DFT results

* gas-phase reaction InMe2(CH2Ph) → InMe2 + CH2Ph: PBE0-D3(BJ) d(In-C) to the leaving ligand in the reactant 2.198 Å, total WMBO to the leaving ligand 0.74, inverse compliance constant of the breaking bond 164 N/m, Bader fragment charge of the leaving ligand before dissociation -0.45 e, vertical electronic dissociation energy (unrelaxed fragments) 264 kJ/mol
* single-silanol-terminated (101) surface of α-cristobalite SiO₂ with a hydroxyl density of 4.9 nm⁻², etch step (*NH)(*O)2SiF + HF(g) + H2O(g) → (*NH)(*O)SiF2 + *OH + H2O(g) (HF breaking the Si-O back bond, with H2O as the proton's relay; NH in place of one of the site's O neighbours), 1.63 nm² cell: rev-vdW-DF2//r²SCAN+rVV10 (remark: r2SCAN+rVV10 missed its lab check on barriers; a better way to the gas may need less) overall activation barrier including desorption (largest uphill energy difference from any state to a later one) 1.44 eV